Relaxed structures from a DFT study of interstitial Zn at the Frank partial of vacancy type in Si (Fd-3m)

They can include metastable forms and reference structures, such as a clean host or a free molecule. Learned potentials proposed many of the starting structures, and made any amorphous part.

The defect in the dipole's cell (Si616Zn, charge +2), relaxed in r2SCAN:
617
Lattice="21.269 -20.057 -2.2998 19.0102 20.057 1.6686 0 0 15.3992" pbc="T T T"
Si 31.862 -7.051 -0.555
Si 34.04 -6.05 -0.585
Si 34.052 -3.656 -0.605
Si 29.573 -3.157 -0.601
Si 36.287 -2.791 -0.618
Si 23.002 -13.385 -0.361
Si 23.029 -11.033 -0.365
Si 29.717 -10.592 -0.447
Si 25.256 -10.161 -0.395
Si 25.285 -7.804 -0.394
Si 20.735 -7.3 -0.357
Si 27.472 -6.802 -0.434
Si 20.725 -4.993 -0.352
Si 27.498 -4.428 -0.418
Si 22.925 -4.216 -0.362
Si 18.59 -1.137 -0.365
Si 18.45 -17.279 -0.335
Si 20.722 -16.524 -0.344
Si 20.747 -14.174 -0.339
Si 16.188 -13.324 -0.301
Si 16.2 -10.962 -0.293
Si 18.483 -10.344 -0.328
Si 18.496 -8.025 -0.335
Si 14.018 -6.884 -0.293
Si 14.032 -4.55 -0.331
Si 16.338 -4.174 -0.344
Si 22.753 -1.936 -0.293
Si 11.76 -9.716 -0.193
Si 11.726 -7.327 -0.162
Si 24.863 -1.113 -0.222
Si 7.357 -6.05 -0.082
Si 24.843 1.154 -0.127
Si 7.391 -3.633 -0.042
Si 9.66 -2.886 -0.046
Si 2.834 -0.381 0.047
Si 27.124 1.382 0.027
Si 7.316 0.444 0.128
Si 9.552 -0.347 0.241
Si 30.739 0.368 1.072
Si 32.972 -0.43 1.201
Si 30.734 -3.894 1.322
Si 32.913 -2.867 1.312
Si 13.173 -1.368 1.275
Si 39.715 -0.38 1.309
Si 37.467 0.394 1.289
Si 30.723 -6.323 1.372
Si 15.451 -1.139 1.436
Si 30.62 2.912 1.366
Si 32.891 3.655 1.363
Si 32.923 6.074 1.407
Si 26.375 -13.253 1.536
Si 26.4 -10.877 1.525
Si 28.579 -9.877 1.484
Si 28.615 -7.488 1.478
Si 24.121 -7.139 1.538
Si 26.304 -3.862 1.529
Si 15.428 1.127 1.531
Si 28.55 7.367 1.498
Si 28.516 9.751 1.526
Si 21.873 -17.286 1.576
Si 24.129 -16.487 1.569
Si 17.323 -14.126 1.615
Si 24.148 -14.124 1.561
Si 19.6 -13.425 1.59
Si 19.625 -11.086 1.592
Si 21.879 -10.318 1.565
Si 15.109 -10.1 1.64
Si 21.895 -7.985 1.564
Si 15.104 -7.755 1.627
Si 17.395 -7.247 1.593
Si 17.413 -4.947 1.581
Si 24.117 -4.811 1.554
Si 19.632 -4.23 1.575
Si 12.964 -3.657 1.592
Si 19.602 -1.923 1.568
Si 21.746 -1.149 1.626
Si 17.536 1.952 1.605
Si 26.246 4.569 1.65
Si 26.261 6.905 1.616
Si 24.08 10.981 1.618
Si 24.093 13.343 1.627
Si 12.833 -10.649 1.713
Si 26.065 -1.573 1.708
Si 21.697 1.152 1.676
Si 17.355 4.232 1.679
Si 23.941 4.191 1.662
Si 12.776 4.423 1.737
Si 19.555 5.009 1.67
Si 19.545 7.316 1.677
Si 14.993 7.811 1.714
Si 21.784 8.041 1.656
Si 15.025 10.171 1.716
Si 21.798 10.36 1.651
Si 17.253 11.044 1.687
Si 17.284 13.395 1.686
Si 19.539 14.187 1.665
Si 19.569 16.537 1.672
Si 21.842 17.292 1.663
Si 8.409 -6.99 1.827
Si 10.657 -6.37 1.788
Si 10.66 -3.95 1.837
Si 23.842 1.918 1.776
Si 12.805 6.801 1.753
Si 10.568 10.601 1.767
Si 3.979 -3.551 1.913
Si 6.249 -2.801 1.901
Si 4.006 2.803 1.945
Si 10.695 3.149 1.931
Si 6.238 3.665 1.935
Si 6.246 6.059 1.909
Si 8.422 7.06 1.876
Si 6.205 -0.387 2.03
Si 27.683 0.131 2.011
Si 3.968 0.41 1.982
Si 10.568 0.685 2.221
Si 29.72 -0.671 2.936
Si 12.606 -0.117 3.144
Si 34.05 -3.651 3.24
Si 29.59 -3.14 3.236
Si 36.285 -2.789 3.231
Si 36.323 -0.396 3.199
Si 34.084 0.403 3.151
Si 31.866 -7.058 3.292
Si 34.039 -6.047 3.263
Si 34.036 2.817 3.27
Si 36.307 3.567 3.262
Si 29.622 3.971 3.333
Si 31.868 7.018 3.348
Si 29.718 -10.594 3.402
Si 27.479 -6.792 3.414
Si 27.508 -4.412 3.429
Si 16.446 -1.902 3.381
Si 29.621 6.395 3.389
Si 18.452 -17.278 3.509
Si 20.724 -16.523 3.503
Si 20.748 -14.173 3.509
Si 23.003 -13.383 3.489
Si 16.188 -13.326 3.548
Si 23.031 -11.031 3.484
Si 18.482 -10.345 3.521
Si 25.259 -10.158 3.454
Si 18.495 -8.026 3.514
Si 25.289 -7.798 3.455
Si 20.734 -7.301 3.493
Si 20.723 -4.994 3.497
Si 14.031 -4.55 3.519
Si 16.337 -4.174 3.505
Si 22.922 -4.218 3.487
Si 18.59 -1.137 3.483
Si 18.54 1.165 3.533
Si 14.223 1.585 3.453
Si 25.175 7.773 3.545
Si 25.17 10.119 3.534
Si 27.442 10.681 3.464
Si 16.199 -10.963 3.557
Si 14.017 -6.885 3.556
Si 22.745 -1.938 3.556
Si 24.853 -1.115 3.625
Si 20.684 1.938 3.592
Si 27.316 3.675 3.574
Si 13.975 3.872 3.639
Si 20.646 4.245 3.591
Si 16.163 4.825 3.614
Si 22.865 4.964 3.586
Si 16.159 7.153 3.632
Si 22.884 7.264 3.578
Si 18.385 7.999 3.607
Si 18.403 10.331 3.608
Si 13.884 10.888 3.647
Si 20.656 11.101 3.582
Si 13.912 13.264 3.638
Si 20.684 13.439 3.585
Si 16.138 14.137 3.612
Si 22.96 14.143 3.56
Si 16.161 16.5 3.607
Si 18.419 17.3 3.599
Si 11.759 -9.717 3.655
Si 11.726 -7.328 3.687
Si 24.829 1.153 3.722
Si 11.669 7.494 3.69
Si 11.707 9.883 3.686
Si 7.358 -6.051 3.769
Si 7.391 -3.634 3.809
Si 9.661 -2.887 3.804
Si 9.552 3.897 3.849
Si 9.564 6.327 3.8
Si 2.829 -0.38 3.895
Si 0.581 0.394 3.873
Si 27.106 1.384 3.875
Si 7.373 2.879 3.862
Si 7.319 0.444 3.978
Si 9.554 -0.347 4.091
Si 30.725 0.356 4.921
Si 32.963 -0.428 5.05
Si 13.174 -1.369 5.125
Si 37.461 0.395 5.135
Si 30.725 -6.326 5.214
Si 30.738 -3.899 5.161
Si 32.913 -2.866 5.161
Si 39.711 -0.38 5.158
Si 30.62 2.899 5.21
Si 32.888 3.654 5.208
Si 28.58 -9.877 5.331
Si 28.615 -7.488 5.326
Si 15.452 -1.14 5.286
Si 32.922 6.073 5.256
Si 28.55 7.362 5.331
Si 21.877 -17.286 5.423
Si 24.132 -16.486 5.417
Si 24.149 -14.123 5.41
Si 19.602 -13.424 5.439
Si 26.375 -13.252 5.385
Si 19.626 -11.085 5.441
Si 26.401 -10.876 5.374
Si 21.879 -10.317 5.414
Si 21.895 -7.985 5.413
Si 17.394 -7.246 5.442
Si 24.121 -7.139 5.386
Si 17.413 -4.947 5.431
Si 24.116 -4.812 5.402
Si 19.632 -4.229 5.425
Si 26.303 -3.861 5.375
Si 12.964 -3.658 5.442
Si 19.599 -1.923 5.417
Si 15.43 1.127 5.382
Si 28.516 9.748 5.366
Si 17.325 -14.125 5.463
Si 15.11 -10.1 5.489
Si 15.104 -7.754 5.476
Si 21.741 -1.149 5.476
Si 21.693 1.153 5.527
Si 17.538 1.951 5.456
Si 17.356 4.231 5.529
Si 23.941 4.19 5.509
Si 26.248 4.568 5.496
Si 19.556 5.008 5.52
Si 26.261 6.904 5.464
Si 19.546 7.314 5.527
Si 21.785 8.04 5.506
Si 21.798 10.36 5.501
Si 17.252 11.046 5.537
Si 24.08 10.98 5.467
Si 24.094 13.342 5.476
Si 17.282 13.398 5.535
Si 19.537 14.188 5.514
Si 19.567 16.538 5.521
Si 21.84 17.293 5.513
Si 12.833 -10.647 5.563
Si 10.657 -6.371 5.638
Si 26.052 -1.573 5.558
Si 23.837 1.918 5.628
Si 12.776 4.423 5.588
Si 12.805 6.802 5.604
Si 14.993 7.811 5.565
Si 15.024 10.171 5.567
Si 10.569 10.596 5.616
Si 8.411 -6.996 5.676
Si 10.659 -3.951 5.686
Si 8.423 7.059 5.725
Si 3.98 -3.551 5.761
Si 6.249 -2.8 5.75
Si 3.968 0.41 5.829
Si 4.005 2.803 5.792
Si 10.695 3.149 5.781
Si 6.238 3.665 5.783
Si 6.246 6.059 5.759
Si 6.205 -0.387 5.877
Si 27.666 0.13 5.851
Si 10.568 0.685 6.071
Si 29.682 -0.718 6.756
Si 36.324 -0.394 7.05
Si 12.606 -0.117 6.994
Si 34.085 0.411 6.997
Si 31.863 -7.051 7.143
Si 34.037 -6.042 7.116
Si 34.048 -3.643 7.092
Si 29.579 -3.168 7.071
Si 36.285 -2.788 7.082
Si 34.046 2.823 7.109
Si 36.317 3.568 7.109
Si 29.603 3.998 7.148
Si 16.446 -1.903 7.232
Si 29.613 6.411 7.231
Si 31.865 7.02 7.195
Si 23.004 -13.383 7.338
Si 23.031 -11.032 7.334
Si 29.717 -10.591 7.251
Si 25.258 -10.16 7.304
Si 25.286 -7.802 7.304
Si 20.735 -7.3 7.342
Si 27.474 -6.8 7.261
Si 20.724 -4.993 7.347
Si 27.499 -4.426 7.275
Si 22.924 -4.216 7.336
Si 18.59 -1.138 7.335
Si 14.223 1.585 7.303
Si 27.445 10.672 7.312
Si 18.466 -17.279 7.352
Si 20.733 -16.522 7.35
Si 20.749 -14.172 7.359
Si 16.194 -13.323 7.398
Si 16.201 -10.96 7.407
Si 18.484 -10.344 7.371
Si 18.495 -8.024 7.364
Si 14.018 -6.886 7.407
Si 14.031 -4.551 7.369
Si 16.337 -4.174 7.356
Si 22.741 -1.936 7.406
Si 18.541 1.164 7.385
Si 20.684 1.938 7.445
Si 27.308 3.676 7.424
Si 20.648 4.244 7.441
Si 22.868 4.962 7.435
Si 22.886 7.262 7.428
Si 25.176 7.773 7.394
Si 25.17 10.118 7.383
Si 20.657 11.101 7.431
Si 20.684 13.439 7.434
Si 22.96 14.142 7.409
Si 18.417 17.3 7.449
Si 11.759 -9.719 7.506
Si 11.725 -7.329 7.538
Si 24.847 -1.111 7.478
Si 13.976 3.872 7.489
Si 16.163 4.825 7.464
Si 16.16 7.152 7.482
Si 11.669 7.494 7.541
Si 18.386 7.998 7.456
Si 11.706 9.884 7.537
Si 18.403 10.331 7.457
Si 13.882 10.891 7.497
Si 13.909 13.269 7.487
Si 16.137 14.139 7.463
Si 16.159 16.502 7.456
Si 7.358 -6.053 7.617
Si 24.834 1.157 7.572
Si 9.563 6.328 7.65
Si 7.391 -3.635 7.658
Si 9.661 -2.887 7.653
Si 2.832 -0.38 7.741
Si 0.585 0.395 7.717
Si 27.114 1.383 7.722
Si 7.371 2.879 7.712
Si 9.551 3.897 7.699
Si 7.316 0.444 7.827
Si 9.552 -0.347 7.941
Si 30.695 0.342 8.722
Si 32.974 -0.415 8.904
Si 30.726 -3.889 9.013
Si 32.907 -2.862 9.019
Si 13.173 -1.369 8.975
Si 39.722 -0.381 9.003
Si 37.478 0.395 8.977
Si 30.603 2.932 9.04
Si 32.91 3.674 9.042
Si 30.721 -6.32 9.067
Si 15.451 -1.14 9.136
Si 32.924 6.092 9.107
Si 26.375 -13.253 9.236
Si 26.4 -10.876 9.224
Si 28.579 -9.877 9.182
Si 28.613 -7.487 9.176
Si 24.122 -7.138 9.236
Si 26.306 -3.862 9.225
Si 15.429 1.127 9.232
Si 28.551 7.356 9.19
Si 28.517 9.744 9.22
Si 21.875 -17.286 9.277
Si 24.13 -16.487 9.269
Si 17.332 -14.112 9.317
Si 24.148 -14.124 9.261
Si 19.609 -13.417 9.29
Si 19.629 -11.08 9.292
Si 21.882 -10.314 9.264
Si 15.11 -10.1 9.34
Si 21.897 -7.983 9.263
Si 15.104 -7.754 9.327
Si 17.395 -7.247 9.292
Si 17.413 -4.947 9.281
Si 24.118 -4.81 9.251
Si 19.633 -4.23 9.275
Si 12.964 -3.658 9.292
Si 19.601 -1.923 9.269
Si 21.744 -1.15 9.33
Si 17.537 1.951 9.306
Si 26.247 4.57 9.349
Si 26.26 6.905 9.315
Si 24.081 10.98 9.316
Si 24.094 13.342 9.326
Si 12.833 -10.646 9.414
Si 26.049 -1.576 9.406
Si 21.697 1.152 9.379
Si 17.357 4.231 9.379
Si 23.943 4.189 9.361
Si 12.775 4.423 9.438
Si 19.557 5.008 9.369
Si 19.546 7.315 9.376
Si 14.992 7.811 9.414
Si 21.785 8.04 9.356
Si 15.024 10.171 9.416
Si 21.799 10.359 9.35
Si 17.252 11.044 9.386
Si 17.283 13.395 9.382
Si 19.538 14.187 9.363
Si 19.569 16.537 9.369
Si 21.841 17.292 9.361
Si 8.41 -6.995 9.526
Si 10.657 -6.371 9.487
Si 10.659 -3.951 9.536
Si 23.842 1.916 9.481
Si 12.804 6.802 9.454
Si 10.568 10.6 9.467
Si 3.979 -3.551 9.611
Si 6.249 -2.801 9.6
Si 4.003 2.803 9.643
Si 10.694 3.149 9.631
Si 6.237 3.665 9.633
Si 6.245 6.059 9.608
Si 8.422 7.06 9.575
Si 6.203 -0.387 9.727
Si 27.669 0.124 9.698
Si 3.966 0.41 9.679
Si 10.567 0.684 9.921
Si 29.694 -0.702 10.623
Si 12.605 -0.117 10.844
Zn 31.836 1.604 10.788
Si 34.052 -3.65 10.941
Si 29.575 -3.161 10.933
Si 36.296 -2.804 10.931
Si 36.391 -0.417 10.907
Si 34.158 0.383 10.864
Si 31.861 -7.047 10.995
Si 34.04 -6.046 10.963
Si 34.094 2.843 10.971
Si 36.371 3.583 10.963
Si 29.613 3.992 11.045
Si 29.717 -10.591 11.102
Si 27.475 -6.8 11.113
Si 27.498 -4.423 11.129
Si 16.446 -1.903 11.082
Si 29.614 6.409 11.097
Si 31.864 7.021 11.053
Si 18.467 -17.279 11.224
Si 20.734 -16.522 11.208
Si 20.75 -14.172 11.211
Si 23.004 -13.383 11.189
Si 23.031 -11.031 11.185
Si 18.483 -10.344 11.222
Si 25.258 -10.159 11.154
Si 18.495 -8.025 11.214
Si 25.287 -7.801 11.154
Si 20.736 -7.301 11.193
Si 20.725 -4.993 11.197
Si 14.031 -4.55 11.219
Si 16.338 -4.174 11.205
Si 22.926 -4.217 11.187
Si 18.59 -1.138 11.185
Si 18.541 1.164 11.235
Si 14.222 1.585 11.152
Si 25.176 7.773 11.246
Si 25.17 10.118 11.234
Si 27.445 10.673 11.163
Si 16.188 -13.327 11.252
Si 16.199 -10.963 11.258
Si 14.018 -6.885 11.256
Si 22.748 -1.936 11.26
Si 24.857 -1.115 11.332
Si 20.685 1.938 11.295
Si 27.311 3.681 11.279
Si 13.976 3.872 11.338
Si 20.649 4.245 11.291
Si 16.163 4.825 11.313
Si 22.868 4.963 11.286
Si 16.16 7.152 11.331
Si 22.885 7.263 11.278
Si 18.385 7.999 11.306
Si 18.403 10.331 11.306
Si 13.883 10.889 11.346
Si 20.657 11.101 11.28
Si 13.91 13.266 11.335
Si 20.684 13.44 11.283
Si 16.139 14.134 11.31
Si 22.96 14.142 11.259
Si 16.165 16.496 11.301
Si 18.421 17.299 11.297
Si 11.76 -9.716 11.357
Si 11.725 -7.327 11.388
Si 24.841 1.153 11.425
Si 11.668 7.496 11.391
Si 11.705 9.887 11.387
Si 7.357 -6.052 11.467
Si 7.391 -3.634 11.508
Si 9.66 -2.887 11.503
Si 9.55 3.897 11.549
Si 9.563 6.328 11.499
Si 2.83 -0.38 11.593
Si 0.583 0.394 11.571
Si 27.122 1.383 11.574
Si 7.37 2.879 11.562
Si 7.316 0.444 11.677
Si 9.552 -0.347 11.79
Si 30.721 0.352 12.633
Si 13.173 -1.369 12.825
Si 32.99 -0.444 12.766
Si 30.719 -6.318 12.921
Si 30.724 -3.884 12.873
Si 32.915 -2.88 12.866
Si 39.728 -0.381 12.864
Si 37.487 0.395 12.85
Si 30.606 2.902 12.944
Si 32.895 3.653 12.918
Si 28.579 -9.877 13.032
Si 28.613 -7.487 13.028
Si 15.451 -1.14 12.986
Si 32.92 6.076 12.961
Si 28.551 7.362 13.045
Si 21.878 -17.286 13.131
Si 24.133 -16.486 13.121
Si 24.149 -14.124 13.111
Si 19.602 -13.425 13.14
Si 26.375 -13.253 13.086
Si 19.625 -11.086 13.141
Si 26.4 -10.876 13.074
Si 21.879 -10.318 13.114
Si 21.896 -7.985 13.113
Si 17.396 -7.245 13.142
Si 24.122 -7.139 13.087
Si 17.414 -4.946 13.131
Si 24.118 -4.811 13.103
Si 19.634 -4.229 13.125
Si 26.306 -3.862 13.079
Si 12.964 -3.658 13.142
Si 19.601 -1.922 13.119
Si 15.429 1.127 13.081
Si 28.517 9.748 13.073
Si 17.325 -14.127 13.167
Si 15.111 -10.098 13.19
Si 15.105 -7.753 13.176
Si 21.745 -1.149 13.18
Si 21.698 1.153 13.228
Si 17.537 1.952 13.156
Si 17.356 4.231 13.228
Si 23.942 4.191 13.213
Si 26.246 4.57 13.204
Si 19.556 5.008 13.219
Si 26.262 6.906 13.166
Si 19.545 7.315 13.226
Si 21.785 8.041 13.206
Si 21.799 10.36 13.2
Si 17.252 11.045 13.236
Si 24.081 10.98 13.167
Si 24.093 13.342 13.176
Si 17.283 13.397 13.233
Si 19.538 14.187 13.213
Si 19.569 16.538 13.22
Si 21.841 17.293 13.212
Si 12.835 -10.646 13.263
Si 10.657 -6.37 13.338
Si 26.073 -1.571 13.258
Si 23.844 1.918 13.329
Si 12.775 4.424 13.287
Si 12.804 6.802 13.303
Si 14.992 7.811 13.263
Si 15.024 10.171 13.265
Si 10.567 10.603 13.317
Si 8.41 -6.994 13.377
Si 10.659 -3.95 13.386
Si 6.249 -2.8 13.45
Si 8.422 7.061 13.425
Si 3.979 -3.551 13.462
Si 3.966 0.41 13.53
Si 4.003 2.803 13.494
Si 10.694 3.15 13.48
Si 6.237 3.665 13.484
Si 6.245 6.059 13.458
Si 6.203 -0.387 13.577
Si 27.695 0.132 13.553
Si 10.566 0.685 13.77
Si 29.713 -0.704 14.515
Si 12.604 -0.117 14.693
Si 34.099 0.403 14.709
Si 36.334 -0.398 14.753
Si 34.042 2.815 14.825
Si 36.312 3.566 14.815
Si 16.446 -1.903 14.931
Si 29.614 4.011 14.904
Si 31.866 7.023 14.902
Si 14.221 1.585 15.001
Si 29.614 6.417 14.953
Si 27.444 10.675 15.015
Si 18.541 1.165 15.083
Si 20.685 1.939 15.143
Si 27.316 3.679 15.129
Si 20.647 4.246 15.141
Si 22.865 4.964 15.137
Si 22.885 7.264 15.127
Si 25.175 7.774 15.096
Si 25.17 10.119 15.085
Si 20.657 11.101 15.13
Si 20.684 13.44 15.133
Si 22.96 14.143 15.109
Si 18.422 17.299 15.149
Si 13.976 3.872 15.188
Si 16.163 4.825 15.163
Si 16.159 7.152 15.18
Si 11.669 7.496 15.24
Si 18.385 7.999 15.155
Si 11.705 9.886 15.236
Si 18.403 10.331 15.156
Si 13.883 10.889 15.195
Si 13.911 13.266 15.186
Si 16.14 14.134 15.164
Si 16.165 16.496 15.16
Si 9.563 6.328 15.349
Si 0.589 0.394 15.427
Si 7.371 2.879 15.412
Si 9.551 3.897 15.399
